Calculated properties

transition-state theory on ωB97M-V//r2SCAN+rVV10 predicts that the reaction Mo(CO)6 → Mo(CO)5* + CO at a full inhibitor layer of 1,2,4-triazole (bound by triazole + NH2* → C2H2N3* + NH3; 3.4 per nm²) on amorphous Si3N4 with 4.3 NH2 and 4.3 NH per nm² (1.16 nm² cell, gas at 10 Pa) (remark: not checked against measurements; its edge-sharing tetrahedra may be unusually reactive; one patch of a glass that a learned potential made; the slab has a lower form; with estimated vibrations) has a lg(r_net / s⁻¹) per site, competing pathways excluded, T = 150 °C of -11.1, a lg(r_net / s⁻¹) per site, competing pathways excluded, T = 250 °C of -9.0 and a lg(r_net / s⁻¹) per site, competing pathways excluded, T = 350 °C of -7.6.
transition-state theory on rev-vdW-DF2//r2SCAN+rVV10 predicts that the reaction Ge-H* + SiMe3(NMe2) → Ge-SiMe3* + HNMe2 (SiMe3(NMe2) = (dimethylamino)trimethylsilane) on hydrogen-passivated Si0.5Ge0.5(100)-(2×1) surface with a single H on every dimer atom (1.22 nm² cell, gas at 10 Pa) (remark: this method missed its lab check on sticking probabilities; one random arrangement of the alloy) has a lg(r_net / s⁻¹) per site, competing pathways excluded, T = 150 °C of -8.8, a lg(r_net / s⁻¹) per site, competing pathways excluded, T = 250 °C of -7.4, a lg(r_net / s⁻¹) per site, competing pathways excluded, T = 350 °C of -6.5 and a lg(r_net / s⁻¹) per site, competing pathways excluded, T = 450 °C of -5.8.
transition-state theory on ωB97M-V//r2SCAN+rVV10 gives the reaction [CO2]H* + RuO4 → [CO2]ORuO2(OH)* at a full inhibitor layer of HCOOH (bound by HCOOH + OH* → CHO2* + H2O; 4.1 per nm²) on amorphous SiO2 with 4.1 OH/nm² (1.45 nm² cell, gas at 10 Pa) (remark: not checked against measurements; an unconfirmed saddle; one patch of a glass that a learned potential made; the slab has a lower form; with estimated vibrations) a lg(r_net / s⁻¹) per site, competing pathways excluded, T = 150 °C of -5.7, a lg(r_net / s⁻¹) per site, competing pathways excluded, T = 250 °C of -4.6 and a lg(r_net / s⁻¹) per site, competing pathways excluded, T = 350 °C of -3.9.
transition-state theory on r2SCAN+rVV10 gives the reaction HfCp(OMe)3 → C8H13HfO3* + H* (by C-H scission; HfCp(OMe)3 = (cyclopentadienyl)trimethoxohafnium) at a full inhibitor layer of butanethiol (bound by BuSH → C4H9S* + ½ H2; 5.7 per nm²) on bare Ru(0001) slab (1.57 nm² cell, gas at 10 Pa) (remark: not checked against measurements; from a constrained structure, not a true saddle; the final products' energy is unknown; the inhibitors move aside, over an unknown barrier; with estimated vibrations) a lg(r_net / s⁻¹) per site, competing pathways excluded, T = 150 °C of -46.7, a lg(r_net / s⁻¹) per site, competing pathways excluded, T = 250 °C of -38.9 and a lg(r_net / s⁻¹) per site, competing pathways excluded, T = 350 °C of -33.6.
transition-state theory on r2SCAN+rVV10 gives the reaction WF6 → WF5* + F* at a full inhibitor layer of bis(dimethylamino)dimethylsilane (bound by SiMe2(NMe2)2 + H* → SiC4H12N* + C2H7N; 1.8 per nm²), less one molecule per cell, on amorphous Al2O3 with 7.2 OH/nm² (1.11 nm² cell, gas at 10 Pa) (remark: not checked against measurements; from a constrained structure, not a true saddle; one patch of a glass that a learned potential made; other bonds change too; the product can fall back, so it assumes a further step that takes 1 s; the slab has a lower form; the top may be a constrained point on the way into the layer; with estimated vibrations) a lg(r_net / s⁻¹) per site, competing pathways excluded, T = 250 °C of 1.5, a lg(r_net / s⁻¹) per site, competing pathways excluded, T = 400 °C of 0.7 and a lg(r_net / s⁻¹) per site, competing pathways excluded, T = 550 °C of -1.6.
transition-state theory on r2SCAN+rVV10 predicts that the reaction O-H* + Hf(NMe2)4 → O-Hf(NMe2)3* + HNMe2 (Hf(NMe2)4 = tetrakis(dimethylamido)hafnium) at a full inhibitor layer of (diethylamino)trimethylsilane (bound by SiMe3(NEt2) + H* → SiC3H9* + C4H11N; 2.5 per nm²) on amorphous HfO2 with 6.7 OH/nm² (1.19 nm² cell, gas at 10 Pa) (remark: not checked against measurements; a surface atom is drawn up, over an unknown barrier; one patch of a glass that a learned potential made; the top may be a constrained point on the way into the layer; with estimated vibrations) has a lg(r_net / s⁻¹) per site, competing pathways excluded, T = 150 °C of -14.4, a lg(r_net / s⁻¹) per site, competing pathways excluded, T = 250 °C of -12.7 and a lg(r_net / s⁻¹) per site, competing pathways excluded, T = 350 °C of -11.5.
transition-state theory on optB88-vdW//r2SCAN+rVV10 gives the reaction [C2H3O2]* + Mo(MeCp)(CO)2(NO) → [C2H3O2]Mo(MeCp)(CO)(NO)* + CO (Mo(MeCp)(CO)2(NO) = dicarbonyl(methylcyclopentadienyl)(nitrosyl)molybdenum) at a full inhibitor layer of acetic acid (bound by AcOH → C2H3O2* + ½ H2; 7.4 per nm²), less one molecule per cell, on bare W(110) slab (1.48 nm² cell, gas at 10 Pa) (remark: not checked against measurements; an unconfirmed saddle; with estimated vibrations) a lg(r_net / s⁻¹) per site, competing pathways excluded, T = 150 °C of -24.1, a lg(r_net / s⁻¹) per site, competing pathways excluded, T = 250 °C of -20.5 and a lg(r_net / s⁻¹) per site, competing pathways excluded, T = 350 °C of -18.0.
transition-state theory on optB88-vdW//r2SCAN+rVV10 gives the reaction Mo(cht)(CO)3 → Mo(cht)(CO)3* (between the inhibitors; Mo(cht)(CO)3 = tricarbonyl(cycloheptatriene)molybdenum) at a full inhibitor layer of trimethoxy(propyl)silane (bound by Si(nPr)(OMe)3 → SiC5H13O2* + CH2O* + ½ H2; 2.0 per nm²) on bare Mo(110) slab (1.54 nm² cell, gas at 10 Pa) (remark: not checked against measurements; from a constrained structure, not a true saddle; the inhibitors move aside, over an unknown barrier; the top may be a constrained point on the way into the layer; with estimated vibrations) a lg(r_net / s⁻¹) per site, competing pathways excluded, T = 150 °C of -7.3, a lg(r_net / s⁻¹) per site, competing pathways excluded, T = 250 °C of -6.8 and a lg(r_net / s⁻¹) per site, competing pathways excluded, T = 350 °C of -6.3.